Computed values

HSE06 run on baddeleyite-type HfO2, F atom occupying an O lattice site complexed with a La atom occupying a Hf lattice site finished: charge-state transition level (+/0) referenced to the VBM = 0.52 eV, charge-state transition level (+/0) under the CBM = 5.17 eV, charge-state transition level (0/2-) referenced to the VBM = 5.57 eV, charge-state transition level (0/2-) under the CBM = 0.12 eV
HSE06 run on c-BN, Mg atom occupying a B lattice site finished: net spin magnetic moment m_s at defect charge +1 = 2 μ_B, net spin magnetic moment m_s at defect charge 0 = 1 μ_B, net spin magnetic moment m_s at defect charge -1 = 0 μ_B
r²SCAN run on rhombohedral intermetallic Ca3Au4(11-20) surface (R-3), terminated by half a plane of Au, with Ca beneath finished: surface energy σ = 0.80 J/m²
r2SCAN+rVV10 with HSE06 band edges run on monoclinic Cd2Mg2TeSe3 (C2), F atom occupying a Se lattice site, Wyckoff position 4c at (0.25, 0.24, 0.26) finished: emission FWHM at 300 K for hole capture in charge state -1 = 0.39 eV
HSE06 run on cubic Y2O3, Al atom occupying an Y lattice site complexed with a Zr atom occupying an Y lattice site finished: pair binding energy (Fermi level at the host's own trapped hole's level, isolated defects minus complex) = -0.51 eV, pair binding energy (E_F = E_v + E_g/2, isolated defects minus complex) = 0.19 eV, pair binding energy (n-type limit, E_F = E_c, isolated defects minus complex) = -0.07 eV, pair binding energy (neutral pair from neutral constituents, isolated defects minus complex) = 0.28 eV
r²SCAN run on Cd5ZnO6 (C2/m), (10-1) surface, ending in O over Cd5ZnO4 finished: surface energy σ = 0.74 J/m²
HSE06 run on monoclinic CoP2 (cobalt phosphide) (P21/c), (001) surface, P-terminated, with P and Co beneath, from the bulk band edges finished: electron affinity χ = 4.82 eV
r²SCAN run on orthorhombic Y2CuO4 (yttrium copper oxide) (Cmce), (311) surface, terminated by half a plane of O, with 2 O and O beneath finished: local magnetic moment of the topmost Cu atoms = 0.46 μ_B